Calculated properties

## Li9NTe3 (#221)
PET-OMat-S (machine-learned potential) results
shear modulus (Hill average): 22.62 GPa
Young's modulus (Hill average): 54.88 GPa
elastic constant C11: 55.52 GPa
elastic constant C12: 20.11 GPa
elastic constant C44: 26.64 GPa
Poisson's ratio (Hill average): 0.213

## Ag2CdGeS2Se2 (Fmm2)
GGA-PBEsol results
shear modulus (Hill average): 16.11 GPa
Young's modulus (Hill average): 44.41 GPa
Poisson's ratio (Hill average): 0.378
longitudinal speed of sound in a polycrystal: 3.900 km/s
transverse speed of sound in a polycrystal: 1.726 km/s
elastic Debye temperature: 201.3 K

## lanthanum scandium tantalum oxide (LaScTa2O8) (#5)
GGA-PBEsol results
shear modulus (Hill average): 30.61 GPa
Young's modulus (Hill average): 85.88 GPa
Poisson's ratio (Hill average): 0.403
longitudinal speed of sound in a polycrystal: 4.966 km/s
transverse speed of sound in a polycrystal: 2.003 km/s

## potassium lead selenide (K2PbSe2) (#164)
GGA-PBEsol results
shear modulus (Hill average): 9.04 GPa
Young's modulus (Hill average): 24.27 GPa
elastic constant C11: 43.02 GPa
elastic constant C12: 20.18 GPa
elastic constant C13: 23.30 GPa